Computed values

formula & space group & system & functional & remark & result \\
\hline
InGaAlSb3 & Cm & - & SCAN & doubtful: it includes the strain energy of another functional's geometry & formation energy -0.2 eV per atom \\
PIN & Pmm2 & - & r²SCAN+rVV10 & - & calculated smallest direct gap 2.870 eV \\
Sb4S3SeTe2 & - & sheet, +2% uniaxial strain along a shortest lattice vector & PBEsol & - & energy relative to the unstrained cell 2.248 meV/atom; uniaxial stress, positive in tension 1.280 N/m \\
SnPb4Ge5 & I-4 & - & LDA & doubtful: it includes the strain energy of another functional's geometry & formation energy 0.2 eV per atom \\
Ru2Cl3Br3 & Pm & - & r2SCAN & doubtful: it includes the strain energy of another functional's geometry & formation energy -0.7 eV per atom \\
VSnS4 & P2/m & - & LDA & - & density of states within about 0.2 eV of the Fermi level 0.505 states/eV per atom; spin polarisation near the Fermi level 30.36 %; largest spin moment on one atom 0.553 μB \\
GeGaSbTe4 & R3m & - & r2SCAN & doubtful & density of states within about 0.2 eV of the Fermi level 0.588 states/eV per atom \\
ZrTiO4 & Pc & -0.75% uniaxial strain along [100] & PBEsol & doubtful & hole mass (harmonic mean over directions) 2.740 m_e \\